Simulation summary

Cu2CdSiSe3S (space group Cm, #8) was studied in HSE06, where its calculated band-gap energy equals 1.68 eV. Within HSE06, Tl2Y2Te3S (space group P3m1) is found to have a calculated band-gap energy of 1.29 eV. ZrIn2Ga (space group I4/mmm, #139) was studied in r²SCAN, where its calculated band-gap energy equals 0.00 eV. Within r²SCAN, La4Ir2F (space group Fd-3m, #227) is found to have a calculated band-gap energy of 0.00 eV. LaMg3P3 (space group P63/mmc, #194) was studied in HSE06, where its calculated band-gap energy equals 1.44 eV. BaLu2O4 (space group Fd-3m, #227) was studied in HSE06, where its calculated band-gap energy equals 4.44 eV. Within r²SCAN+rVV10, SrThS3 (space group Pnma) is found to have a calculated band-gap energy of 2.35 eV. La2MoN3 (space group Immm, #71) was studied in r²SCAN, where its calculated band-gap energy equals 0.00 eV. Within HSE06, Ti3TaN2 (space group Cmcm, #63) is found to have a calculated band-gap energy of 0.00 eV. Within HSE06, Mg3Ni9GeC2 (space group P-3m1) is found to have a calculated band-gap energy of 0.00 eV. Within HSE06, Ag2SbTeSe4 (space group C2/c, #15) is found to have a calculated band-gap energy of 0.00 eV. Li7Yb2CuN4 (space group Imm2, #44) was studied in r²SCAN, where its calculated band-gap energy equals 0.00 eV. Within HSE06, Ba2PuTiO6 (space group Fm-3m, #225) is found to have a calculated band-gap energy of 3.43 eV. Within r²SCAN, YbMnSb2 (space group P4/nmm, #129) is found to have a calculated band-gap energy of 0.00 eV. CsHg2InCl4 (space group P1, #1) was studied in HSE06, where its calculated band-gap energy equals 2.81 eV. Within HSE06, PrZr3F15 (space group R3m, #160) (remark: 4f levels left out) is found to have a calculated band-gap energy of 8.32 eV. Within r²SCAN, Li3BaFeN3 (space group R-3, #148) is found to have a calculated band-gap energy of 1.18 eV. TaNbNi4Ir2 (space group Amm2) was studied in r²SCAN, where its calculated band-gap energy equals 0.00 eV. Ac(OH)2Cl (space group Pnma, #62) was studied in r²SCAN, where its calculated band-gap energy equals 5.59 eV. Zn2PAt (space group I-42d, #122) was studied in HSE06, where its calculated band-gap energy equals 2.18 eV. C17H16O (space group P21) was studied in r²SCAN+rVV10, where its calculated band-gap energy equals 3.35 eV. Cs2Au2Hg (space group C2/c, #15) was studied in r²SCAN, where its calculated band-gap energy equals 0.22 eV. Rb3PbMg2F9 (space group P-3m1, #164) was studied in HSE06, where its calculated band-gap energy equals 6.69 eV. Mg8Pd2Si (space group C2/m, #12) was studied in r²SCAN, where its calculated band-gap energy equals 0.00 eV. KFeCl3 (space group C2/m, #12) was studied in HSE06, where its calculated band-gap energy equals 3.84 eV. Within r²SCAN+rVV10, Cs2Pb2I5Br (space group Amm2, #38) is found to have a calculated band-gap energy of 1.83 eV. Within HSE06, CuHTe (space group P-1, #2) is found to have a calculated band-gap energy of 0.00 eV. NaSr2BiO (space group P4/mmm) was studied in r²SCAN+rVV10, where its calculated band-gap energy equals 0.68 eV. Within r²SCAN+rVV10, Pt2VSe3 (space group P21/m, #11) is found to have a calculated band-gap energy of 0.00 eV. Within HSE06, Pb2B2O5 (space group P1, #1) is found to have a calculated band-gap energy of 3.76 eV. Ca2PtIn (space group P4/mmm, #123) was studied in r²SCAN, where its calculated band-gap energy equals 0.00 eV. Ni3Ti3Te2O16 (space group Cm, #8) was studied in HSE06, where its calculated band-gap energy equals 1.64 eV.